We ran r²SCAN on Li5MgSe (space group P4/mmm) and found that its magnetic moment per atom is 0.04 Bohr magnetons per atom. We ran HSE on trigonal Li2Mg4O5 (space group No. 164) and found that its magnetic moment per atom is 0.00 Bohr magnetons per atom. We ran r²SCAN on tetragonal Na8PdBi7Sb2 (space group No. 123) and found that its magnetic moment per atom is 0.00 Bohr magnetons per atom. We ran GGA-PBEsol on orthorhombic LiPbCl3 (space group No. 63) and found that its magnetic moment per atom is 0.00 Bohr magnetons per atom. We ran HSE06+D3 on orthorhombic NaSrSb (space group No. 62) and found that its magnetic moment per atom is 0.00 Bohr magnetons per atom. We ran GGA-PBEsol on LiMgCdSn (space group F-43m) and found that its magnetic moment per atom is 0.00 Bohr magnetons per atom. We ran r²SCAN on tetragonal LaScSiH (space group No. 139) and found that its magnetic moment per atom is 0.00 Bohr magnetons per atom. When cubic MgCu2Al (space group No. 225) is calculated with r²SCAN, the magnetic moment per atom is 0.00 Bohr magnetons per atom. When orthorhombic KAuS2 (space group No. 47) is calculated with r2SCAN+rVV10, the magnetic moment per atom is 0.00 Bohr magnetons per atom. When hexagonal ICl2F (space group No. 178) is calculated with rev-vdW-DF2, the magnetic moment per atom is 0.00 Bohr magnetons per atom. We ran r²SCAN on orthorhombic ThMn2B6 (space group No. 71) and found that its magnetic moment per atom is 0.00 Bohr magnetons per atom. When cubic Zr3InH (space group No. 221) is calculated with r²SCAN, the magnetic moment per atom is 0.00 Bohr magnetons per atom. We ran r²SCAN on cubic TaTc3 (space group No. 225) and found that its magnetic moment per atom is 0.00 Bohr magnetons per atom. We ran r²SCAN on Cs3TlCl4 (space group R3m) and found that its magnetic moment per atom is 0.00 Bohr magnetons per atom. When rhombohedral Rb3Au4 (space group No. 166) is calculated with r2SCAN+rVV10, the magnetic moment per atom is 0.00 Bohr magnetons per atom. When tetragonal Ba2Y6Mg7 (space group No. 139) is calculated with r²SCAN, the magnetic moment per atom is 0.10 Bohr magnetons per atom.